Computed values

1. C2N2O6S2 (C2/c), at 6 GPa: r²SCAN+D3(BJ) effective mass of electrons 2.73 m₀